Calculated properties

## Ti-site co-substituted SrTiO3 perovskite (1 Ga + 1 Ta, 8-f.u. cell), lowest arrangement found, stress-free, space group R3
DD-PBE0 on r2SCAN+rVV10 geometries results
remark: not checked against measurements
calculated bandgap energy: 3.54 eV

## bare TiN(100) slab, reaction RuO4 → RuO3* + O* at a full inhibitor layer of HCOOH (bound by HCOOH → CHO2* + ½ H2; 5.6 per nm²), 1.78 nm² cell
r2SCAN+rVV10 results
remark: its electronic state is in doubt
TS bond length of the reacting Ru–O pair: 2.63 Å
TS bond length of the reacting O–Ti pair: 1.84 Å

## phosphorus-doped SnO2 (space group P42/mnm) with 4.17% of the tin substituted (1.1×10²¹ dopant atoms/cm³), periodic array of neutral dopants, at the undoped r2SCAN lattice, no spin-orbit coupling
r2SCAN meta-GGA results
remark: not checked against measurements
Ev(doped) − Ev(undoped) for the lowest sublevel of the split edge: -0.308 eV
spectral weight of the lowest sublevel of the split valence band edge: 10 %
change in energy with doping of the next-to-lowest level arising from valence band edge splitting: 0.108 eV
share of the valence-band-edge spectral weight in the second-lowest split level: 86 %

## surface reaction HCOOH_ads → COOH_ads + H_ads on Ru(0001) with 11.8 × 10¹⁴ cm⁻² of preadsorbed O, 1.02 nm² cell
optB88-vdW//rev-vdW-DF2 results
remark: the same calculation in rev-vdW-DF2 missed its lab check on clean surfaces' barriers
activation energy (Ea) relative to the adsorbed reactant state: 1.24 eV
reverse Ea relative to isolated adsorbed products: 0.76 eV
energy of the activated complex relative to the reactant in the gas phase: 0.54 eV
ETS(covered) − ETS(clean), both relative to the gas phase: 1.06 eV

## GaN, layered hexagonal, buckling suppressed by constraint, Y dopant on 33.3% of cation sites, clamped to the wurtzite phase's (0001) plane at -3% biaxial strain, one quasi-random Ga32Y16N48 cell
DFT (PBEsol) results
remark: not checked against measurements
a lattice parameter: 3.295 Å
c-axis length: 5.886 Å

## the gas-phase dissociative electron attachment e⁻ + CF3CF2CH3 → CH3CFCF3⁻ + F, parent molecule: 1,1,1,2,2-pentafluoropropane
PBE0-D3(BJ)//ωB97X-D3(BJ) results
remark: not checked against measurements
thermochemical reaction threshold ΔE(0 K): 3.82 eV

## reaction MoH2Cp2* → MoH2(cyclo[CCHCHCHCH])(Cp)* + H* on Mo(110) precovered with 11.4 O per nm², 1.75 nm² cell
r2SCAN+rVV10//rev-vdW-DF2 results
remark: the same calculation in rev-vdW-DF2 missed its lab check on clean surfaces' barriers; the layer has a lower arrangement that the search missed; the barrier may be far too high, as the path may not begin at the reactant's lowest pose; the layer rearranges into a higher form than its reference, and a lower one may exist
activation energy (Ea) relative to the adsorbed reactant state: 1.55 eV
energy of the activated complex relative to the reactant in the gas phase: -0.84 eV

## 5-layer stack of GaSe in AbbA BccB CaaC AbbA BccB stacking, sites lettered from the bottom, anions in capitals
rev-vdW-DF2 results
remark: not checked against measurements
V_2 − V_1 (mean electrostatic potential at each layer's atoms, layers numbered from the bottom): -12.0 mV
V_3 − V_2 (mean electrostatic potential at each layer's atoms, layers numbered from the bottom): -22.0 mV
V_4 − V_3 (mean electrostatic potential at each layer's atoms, layers numbered from the bottom): -24.7 mV
V_5 − V_4 (mean electrostatic potential at each layer's atoms, layers numbered from the bottom): -36.0 mV

## gas-phase dissociative ionization e⁻ + CoMe(CO)4 → Co(CO)4⁺ + CH3 + 2 e⁻
r2SCAN-D4//ωB97X-D3(BJ) results
remark: not checked against measurements; the double hybrid and the other functionals disagree; a ground state's spin is unsure
thermochemical reaction threshold ΔE(0 K): 9.77 eV

## single Ru adatom on Ta-substituted Cu(111) (Ta in 1/4 of the top layer)
r2SCAN+rVV10 results
remark: the adatom is metastable, as it's lower once it enters or rearranges the surface; the added element's arrangement is assumed
d(ad–Ta), shortest, most stable site: 2.19 Å
adsorption height at the most stable site, measured from the clean surface's topmost atom: 1.68 Å
Bader charge at the most stable site: -0.34 e
Hirshfeld spin moment (absolute value) of the adsorbed atom at its global-minimum adsorption site: 0.00 Bohr magnetons

## freestanding (010)-oriented Hf0.5Zr0.5O2 thin film 6 cation layers thick, cut from the ferroelectric orthorhombic Pca2_1 phase, polar axis c, Hf and Zr in alternate planes, bare
one-shot HSE06 on r2SCAN+rVV10 orbitals and geometries results
remark: this method missed its lab check; the k-mesh can miss a band edge
IE from the bulk valence band edge (two-face mean): 8.48 eV

## one Ag atom on free-standing monolayer 1H-MoS2 with one S vacancy in the upper face, at 6% biaxial tension
r2SCAN+rVV10 results
remark: this method missed its lab check
binding energy at the most stable site, relative to the free atom (positive = bound): 3.06 eV
relative energy of the permeation transition state (reference: isolated atom): -0.57 eV
energy relative to bulk Ag at its deepest site: 0.10 eV
energy at the through-sheet saddle point with respect to bulk silver: 2.59 eV
energy of the most strongly bound site measured from the adatom state on the pristine sheet: -1.63 eV
ΔETS for passing through the sheet (ref. adatom on pristine sheet): 0.86 eV

## cubic boron nitride (BN) (F-43m), V_B-V_N, charge -1, spin 1/2, about Cs symmetry, nucleus: B with 4 N at 1.47 to 1.59 Å, 3.05 Å from the atom with the most spin, mean of 2 alike
HSE06 hybrid DFT results
remark: in a test radical the isotropic part was over 25% off the all-electron value
a_iso(¹¹B): -3.69 MHz
A_dip(¹¹B) (A∥ = A_iso + 2A_dip): 0.76 MHz

## zincblende aluminum arsenide (F-43m), Ru_Al center, charge +1, no free-carrier scattering, 1e20 defects/cm³
HSE06 (partly with r2SCAN force constants) + T-matrix and Boltzmann transport results
remark: the same calculation in r2SCAN missed its lab check on dopants that give free carriers; the defect's scattering is probably a little low
relative lowering of the 300 K lattice thermal conductivity: 55 %
additional thermal resistivity at 300 K: 12 m K/kW

## wurtzite gallium nitride, As_Ga center, charge +1, spin 1/2, about C3v symmetry, nucleus: Ga with 4 N at 1.93 to 1.99 Å, 5.17 Å from the atom with the most spin, mean of 3 alike
r2SCAN on HSE06 geometries results
remark: this charge is never the stable one
⁶⁹Ga quadrupole coupling constant: 18.9 MHz
∫(ρ↑ − ρ↓) dV over the atom's Voronoi cell: 0.009 electrons

## aqueous conversion of [Co(OH)(H2O)5]⁺ (octahedral, quartet) to [Co(OH)(H2O)3]⁺ (tetrahedral, quartet), balanced by liquid water
r2SCAN-D4/SMD//B3LYP-D4 with no outer waters results
remark: not checked against measurements
standard-state Gibbs free energy change (25 °C): 18.8 kJ/mol

## the gas-phase dissociation AlMe(NEt2) → AlMe + NEt2
ωB97M-V//ωB97X-D3(BJ) results
remark: not checked against measurements
energy required to break the bond at T = 0 K: 2.16 eV

## am-In2O3, O atom (bonded to 3 In; to 4 In without the defect; 1.86 Å from the defect) at an O vacancy (charge +2; the missing O was bonded to 4 In; nearest metals In at 2.1 Å, In at 2.2 Å, In at 2.3 Å, In at 2.7 Å and In at 3.5 Å)
r2SCAN meta-GGA results
remark: not checked against measurements; a learned potential made the glass; the structure isn't a minimum in HSE06; includes a lasting rearrangement of the glass; without the cell's charged background, about 0.2 eV higher per unit of positive charge; with the core hole its sign may differ
O 1s binding energy shift in the initial-state approximation, relative to the O mean in the pristine film: 0.34 eV
initial-state O 1s core-level binding energy shift relative to the same atom in the defect-free structure: 0.10 eV

## am-Ga2O3, Ga atom (bonded to 4 O; 3.90 Å from the defect) at an O vacancy holding one H (charge -1; as H on metal; the missing O was bonded to 3 Ga; nearest metals Ga at 1.6 Å, Ga at 1.6 Å, Ga at 2.1 Å, Ga at 3.3 Å and Ga at 3.4 Å)
LAK on r2SCAN geometries results
remark: such values missed their lab check; a learned potential made the glass; metals trap two of the electrons, and in HSE06 such forms are almost never as stable as charge +1
nuclear quadrupole coupling constant C_Q of ⁷¹Ga: 33.9 MHz

## bare RuAl(110), intact adsorbed SiMe3Cl, coverage 1.00 per nm²
r2SCAN on r2SCAN+rVV10 geometries results
remark: at best metastable, as a reacted form is lower
work function with the adsorbate present: 3.64 eV

## a free-standing (110) film of 8 cation layers cut from monoclinic (P21/c) HfO2, with 1 HF taken up on each face per 38 Å² cell
r2SCAN+rVV10 results
remark: not checked against measurements
percent change in the distance between cation planes 1 and 2 with respect to the bulk (counting inward from each surface and averaging the two): -7.9 %
percent change in the distance between cation planes 2 and 3 with respect to the bulk (counting inward from each surface and averaging the two): 3.4 %
percent change in the distance between cation planes 3 and 4 with respect to the bulk (counting inward from each surface and averaging the two): -2.0 %
percent change in the distance between cation planes 4 and 5 with respect to the bulk (counting inward from each surface and averaging the two): 1.3 %

## beta-Si3N4 (P63/m), Ge on Si's site next to O on N's site, charge 0, spin 1/2, on the N site with 3 Si at a mean 1.73 Å, about Cs symmetry, nucleus: Si with 4 N at 1.71 to 1.76 Å, 2.78 Å from the atom with the most spin, mean of 2 alike
HSE06 hybrid DFT results
remark: this charge is never the stable one; the isotropic part lacks core polarization
²⁹Si a_iso: -0.89 MHz
b(²⁹Si) (A∥ = a + 2b): -1.10 MHz

## orthorhombic palladium monosilicide (PdSi) (Pnma), 0.2 at.% excess Pd
PBEsol + transition-state theory with r2SCAN vibrations results
remark: the same calculation in r2SCAN missed its lab check on diffusion in compounds; a lower path may exist
activation energy for net-transport (non-tracer) diffusion of whole formula units along the c axis at 300 °C: 1.50 eV
common logarithm of the c-axis net-transport diffusivity (not the tracer value) of whole formula units in cm²/s at 100 °C: -25.2
common logarithm of the c-axis net-transport diffusivity (not the tracer value) of whole formula units in cm²/s at 300 °C: -18.1
common logarithm of the c-axis net-transport diffusivity (not the tracer value) of whole formula units in cm²/s at 400 °C: -16.1

## amorphous oxide of In and Ga in the atomic ratio 1:1, O atom (bonded to 3 In; 2.68 Å from the defect) at an O vacancy holding one H (charge -1; as H on metal; the missing O was bonded to 2 In and 1 Ga; nearest metals In at 1.8 Å, In at 2.1 Å, Ga at 2.1 Å, In at 3.7 Å and Ga at 3.7 Å)
r2SCAN meta-GGA results
remark: not checked against measurements; a learned potential made the glass; metals trap two of the electrons, and in HSE06 such forms are almost never as stable as charge +1; without the cell's charged background, about 0.2 eV higher per unit of positive charge; with the core hole its sign may differ
O 1s binding energy shift in the initial-state approximation, relative to the O mean in the pristine film: -0.76 eV
initial-state O 1s core-level binding energy shift relative to the same atom in the defect-free structure: -0.29 eV